First-principles data

amorphous InGaZnO4 with a low mass density of 5.24 g cm⁻³, O atom (bonded to 2 In and 2 Zn; 3.84 Å from the defect) at interstitial H (charge +1; as a hydroxyl; nearest metals In at 2.6 Å, In at 2.6 Å, In at 2.9 Å, Ga at 3.1 Å and In at 3.1 Å); r2SCAN (remark: such values missed their lab check; a learned potential made the glass; the sign means little, as η is near 1); ¹⁷O quadrupole coupling C_Q (eQV_zz/h) 1.67 MHz; asymmetry parameter η of the electric field gradient tensor 0.95